Computed values

r2SCAN+rVV10 gives Cd5TeSe4 (I-4) an E_form of -0.68 eV atom⁻¹.

r²SCAN gives CdIn4P4S (R3m) an E_form of -0.46 eV atom⁻¹.

HSE06+D3 predicts that SnS2 (P4_2/nmc) has an E_form of -0.41 eV atom⁻¹. Measurements on SnS2 (P-3m1) find a formation enthalpy of -40 kcal/mol (298 K).

r2SCAN+rVV10 predicts that KAs4O6(N3) (P6/mmm) has an E_form of -1.02 eV atom⁻¹.

GGA-PBEsol gives Sm2Ti2O7 (Fd-3m) an E_form of -3.37 eV atom⁻¹.

r²SCAN predicts that MgScSe2 (P4/mmm) (no spin) has an E_form of -1.57 eV atom⁻¹.

r²SCAN predicts that Fe4RhGa2 (R-3m) has an E_form of -0.23 eV atom⁻¹.

r2SCAN0 predicts that Y8TcSi7O28 (Cm) has an E_form of -3.43 eV atom⁻¹.